Crystal & Symmetry & Case & Theory & Remark & Net magnetic moment [μB per atom] \\
\hline
tetragonal Fe4Pt6CoNi & P4/mmm & at 8 GPa & hybrid DFT (HSE06) & - & 1.52 \\
Sc2CrAuC & Cmmm & spins up-up-down & mBEEF & doubtful & 0.15 \\